Computed values

Crystal	System	Theory	Remark	Rh 3d5/2 binding energy (referenced to the Fermi level, calibrated to one measured line) [eV]	ΔEB(Rh 3d5/2) relative to the substrate line [eV]	Rh 3d5/2 XPS shift due to initial-state effects, measured from the substrate's own peak [eV]	Relaxation contribution to the Rh 3d5/2 chemical shift with respect to the substrate peak [eV]
clean Rh(111)	surface Rh atom (bonded to 9 Rh, and to Ta of the adsorbate; 0.2 Å above the adsorbate-free surface's top heavy atom) beside reacted Ta(NMe2)5 (split into C8H24N4Ta (on Rh) and C2H6N (on Rh)), coverage 1.01 per nm²	r2SCAN ΔSCF on r2SCAN+rVV10 geometries	its lab check passed, but had no case like this; other products may be lower	307.15	-0.07	-0.37	0.30